Crystal; Symmetry; Functional; DOS within ~0.4 eV of E_F [states/eV per atom]; DOS spin polarization near E_F [%]; Largest local spin magnetic moment μ_spin [Bohr magnetons]
MnAl3; Fmmm; HISS; 0.339; -8.91; 4.201